First-principles data

Y3IrSi2 (Pnma)
functional: HSE06 hybrid DFT
theoretical band gap: 0.00 eV

SrFe2O(BO3)2 (R32)
functional: HSE06 hybrid DFT
theoretical band gap: 4.56 eV

K6U2Mo4O21 (P-1)
functional: HSE06 hybrid DFT
theoretical band gap: 4.19 eV

Fr₄CdNi₃F₁₂ (R3̄m)
functional: HSE06 hybrid DFT
theoretical band gap: 5.54 eV

NiMn₂Se₄ (Fd3̄m)
functional: r2SCAN meta-GGA
theoretical band gap: 0.00 eV

FeAsSe (P21/c)
functional: GW (G₀W₀@r2SCAN)
theoretical band gap: 0.71 eV
lab value: band gap = 0.6 eV (arsenopyrite type, ceramic, thermal gap, from resistivity at 600-900 K, resistivity vs temperature)

Cs₂LiAuCl₆ (I4/mmm)
functional: HSE06 hybrid DFT
theoretical band gap: 2.32 eV

Rb₂NaNp₃O₁₂ (R3̄m)
functional: HSE06 hybrid DFT
theoretical band gap: 2.72 eV

YSc₆S₈ (Fm3̄m)
functional: r2SCAN meta-GGA
theoretical band gap: 0.00 eV

Ca3PdP2 (Pnma)
functional: HSE06 hybrid DFT
theoretical band gap: 0.71 eV

Hf₂Pd₃CuAl₂ (P3m1)
functional: r2SCAN meta-GGA
theoretical band gap: 0.00 eV

ScHfB₄ (P6/mmm)
functional: r2SCAN meta-GGA
theoretical band gap: 0.00 eV

LiTl3Pu2S6 (C2/m)
functional: HSE06 hybrid DFT
theoretical band gap: 1.22 eV

La₂Ru₃B₅ (C2)
functional: r2SCAN meta-GGA
theoretical band gap: 0.00 eV

Tl₂HCl₃ (P1̄)
functional: HSE06 hybrid DFT
theoretical band gap: 4.26 eV

BiPd₂F₈ (C2/m)
functional: HSE06 hybrid DFT
theoretical band gap: 0.00 eV

BaPd₄Ge₄ (I4/m)
functional: r2SCAN meta-GGA
theoretical band gap: 0.00 eV

Fe2CoAlC (P4/mmm)
functional: HSE06 hybrid DFT
theoretical band gap: 0.00 eV

LaYO2 (R-3m)
functional: HSE06 hybrid DFT
theoretical band gap: 0.00 eV

C₈H₂₄InPSi₂ (P1̄)
functional: HSE06 hybrid DFT
theoretical band gap: 5.03 eV

HfV3C2As2 (P3m1)
functional: r2SCAN meta-GGA
theoretical band gap: 0.00 eV

La3Rh6Ge5 (Pmmn)
functional: r2SCAN meta-GGA
theoretical band gap: 0.00 eV

Y2V3O9 (P21)
functional: HSE06 hybrid DFT
theoretical band gap: 2.08 eV

BaFePoO₆ (C2)
functional: HSE06 hybrid DFT
theoretical band gap: 1.78 eV

HfZrSnC (P6₃mc)
functional: HSE06 hybrid DFT
theoretical band gap: 0.00 eV

NH₄SmHP₃O₁₀ (P1̄)
functional: HSE06 hybrid DFT
remark: 4f levels left out
theoretical band gap: 7.49 eV

Fr₂MnCl₄ (I4/mmm)
functional: HSE06 hybrid DFT
theoretical band gap: 5.17 eV

C₂H₂BrN₃Zn (P2₁/c)
functional: r2SCAN+rVV10
theoretical band gap: 4.83 eV

Sr₂SnTe₂S₂ (P2₁/m)
functional: HSE06 hybrid DFT
theoretical band gap: 0.94 eV

TlFeCrS₃ (P2₁/m)
functional: r2SCAN meta-GGA
theoretical band gap: 0.00 eV

RbP₁₅ (P1̄)
functional: HSE06 hybrid DFT
theoretical band gap: 2.01 eV

SrCa₇Mn₅Ti₃O₂₄ (Cm)
functional: r2SCAN+U
theoretical band gap: 1.04 eV